HSE06 hybrid DFT predicts that a Si atom occupying a C lattice site (Si(C)) (site 1 of 2) in Hf4C3O (Cmmm) (1 in 12) has a density of states within about 0.4 eV of the Fermi level of 0.190 states/eV per atom. HSE06 hybrid DFT gives MoAl2 (Cmcm) a density of states within about 0.4 eV of the Fermi level of 0.195 states/eV per atom. HISS gives a neutral H interstitial in TiAl5 (Cmmm) (36-atom cell) a density of states within about 0.4 eV of the Fermi level of 0.438 states/eV per atom. BEEF-vdW gives Mg3Y3AgCuZn (P3) a density of states within about 0.4 eV of the Fermi level of 0.862 states/eV per atom. r2SCAN meta-GGA predicts that a Mn atom occupying an Ir lattice site (Mn(Ir)) (14-fold site) in MgTi2CrIr2Al2 (P-4m2) (1 in 8) (remark: doubtful: the cells may be in different spin or electronic states, so their differences needn't come from the stated change) has a density of states within about 0.4 eV of the Fermi level of 0.296 states/eV per atom, a spin polarisation near the Fermi level of 14.23 % and a net spin moment of the cell of 1.794 μB. DFT (PBEsol) predicts that La8P3NS3 (R-3m) has a density of states within about 0.4 eV of the Fermi level of 0.602 states/eV per atom. MS-PBEl gives MoSi3C4 (Pmm2) a density of states within about 0.4 eV of the Fermi level of 0.280 states/eV per atom. HISS gives a neutral Y-site vacancy (V(Y)) (3-fold site) in Y5Ga2Sn (Fmmm) (32-atom cell) a density of states within about 0.4 eV of the Fermi level of 0.549 states/eV per atom. DFT (PBEsol) predicts that La3PdPtGe4 (Cm) has a density of states within about 0.4 eV of the Fermi level of 0.545 states/eV per atom and an energy of mixing from La3Pt2Ge4 and La3Pd2Ge4 in the C2/m structure of 0.318 meV/atom. vdW-DF2 gives La5Sn2O12 (C2/m) a density of states within about 0.4 eV of the Fermi level of 0.908 states/eV per atom. HSE06 hybrid DFT gives a Ta atom occupying a Hf lattice site (Ta(Hf)) (site 1 of 2) in HfZrTiN3 (P-6m2) (1 in 8) a density of states within about 0.4 eV of the Fermi level of 0.219 states/eV per atom. DFT (PBEsol) predicts that Sc14Hf14Ir19Pd2 (P-1) (middle pair) has a density of states within about 0.4 eV of the Fermi level of 0.434 states/eV per atom. AM05 gives a Zn atom occupying a Ge lattice site (Zn(Ge)) in V6GeSb (Pm-3) (1 in 4) a density of states within about 0.4 eV of the Fermi level of 1.236 states/eV per atom. BEEF-vdW gives PrNi4Cd (F-43m) a density of states within about 0.4 eV of the Fermi level of 2.096 states/eV per atom and a largest spin moment on one atom of 0.227 μB. DFT (PBEsol) gives a Fe atom occupying a Co lattice site (Fe(Co)) in Sc3CoPd2 (P4/mmm) (1 in 4) a density of states within about 0.4 eV of the Fermi level of 0.661 states/eV per atom. mBEEF predicts that a neutral Mo vacancy in MoPd3 (I4/mmm) (36-atom cell) has a density of states within about 0.4 eV of the Fermi level of 0.724 states/eV per atom. DFT (PBEsol) gives neutral antisite Ni on the Zn sublattice (Ni(Zn)) (14-fold site) in PdNiZn5 (P4/mmm) (28-atom cell) a density of states within about 0.4 eV of the Fermi level of 0.384 states/eV per atom. r2SCAN meta-GGA gives PtNiAl3 (P3m1) a density of states within about 0.4 eV of the Fermi level of 0.221 states/eV per atom. r2SCAN+SOC predicts that MgSc4Zr (P4/mmm) has a density of states within about 0.4 eV of the Fermi level of 1.365 states/eV per atom. HSE06 hybrid DFT predicts that a neutral B interstitial in Zr3IrN (Cmcm) (30-atom cell) has a density of states within about 0.4 eV of the Fermi level of 0.401 states/eV per atom. HSEsol gives a Cl atom occupying an O lattice site (Cl(O)) (site 2 of 3) in Ba2Ir3O8 (C2/m) (1 in 16) (remark: doubtful: the average over energy may be far from the value at the Fermi level itself, and can even change the other way) a density of states within about 0.4 eV of the Fermi level of 0.190 states/eV per atom. r2SCAN meta-GGA predicts that a neutral Y-site vacancy (V(Y)) (next to 2 Cu and 5 Pd) in Y4Pd3Cu (Pmm2) (32-atom cell) has a density of states within about 0.4 eV of the Fermi level of 0.660 states/eV per atom. BEEF-vdW gives a Fe atom occupying a Mn lattice site (Fe(Mn)) in Ti2MnIr2CoAl2 (P-4m2) (1 in 4) (remark: doubtful) a density of states within about 0.4 eV of the Fermi level of 0.397 states/eV per atom, a spin polarisation near the Fermi level of 48.68 %, a net spin moment of the cell of 1.1 μB and a largest spin moment on one atom of 0.699 μB. r2SCAN meta-GGA gives a Ga atom occupying a Mo lattice site (Ga(Mo)) in molybdenum mononitride (P3m1) (1 in 18) a density of states within about 0.4 eV of the Fermi level of 0.525 states/eV per atom.